First-principles data

Compound  Space group  System  Theory  Remark  Result
SnTiS₄  Pnc2, No. 30  aluminum substituting for tin (Al_Sn), on 1 of 4 sublattice sites  DFT-r2SCAN  -  unit-cell edge length a 6.180 Å; lattice parameter b 5.493 Å; c 7.102 Å; mean dopant-site bond length (CN = 6) 2.418 Å; relative change in volume per atom -2.845 %
Ga3BN2As2  Cm  neutral Ga vacancy (site 2 of 3), 32-atom cell  DFT-r2SCAN  doubtful: the result may have an error that comes from the set-up or the analysis  average outward displacement of the defect's nearest neighbors 0.325 Å
Cu₄NiPd  -  (110) thin film, thickness ≈ 9 Å  HLE17  -  D(E) averaged from about 0.2 eV below to about 0.2 eV above EF 0.345 states/eV per atom
Li2BaCaP2  P-3m1  (11-20) surface, 8.8 Å film  r2SCAN+SOC  -  calculated electronic band gap 1.48 eV
Co2BiO6  P-31m  (11-20) surface, 9.7 Å film  DFT-PBEsol  -  calculated electronic band gap 0.00 eV
Ga₂Mg₂Ca₂Sr (112̄0)  R3̄m, No. 166  9.7 Å thick layer  DFT-r2SCAN  -  D(E) averaged from about 0.2 eV below to about 0.2 eV above EF 0.502 states/eV per atom
AlRu₄Ti₃  -  (100) thin film, ~9 Å slab cut parallel to the {110} planes of the cubic parent structure  DFT (LDA)  -  electron work function 4.51 eV
Pb₇Se₄Te₃  Immm, No. 71  neutral vacant selenium site (Va_Se) (site 1 of 2), 28-atom cell, μi = μi(pure element)  AM05  doubtful: it includes the strain energy of another functional's geometry  formation energy E_f 2.51 eV
B2NP  Pmn21  (100) surface, 4.3 Å film  DFT-r2SCAN  -  ionization potential 6.14 eV
InZn₆Ba₂  P3̄m1, No. 164  -  r2SCAN+SOC  -  mean atomic volume 23.0 A^3/atom
HoSb (110)  Fm3̄m, No. 225  4.3 Å thick layer  PET-OMat-S (machine-learned potential)  -  surface energy γ 0.87 J/m2
KInGe2O6  C2/c  -  DFT-PBEsol  -  ΔEf -1.77 eV per atom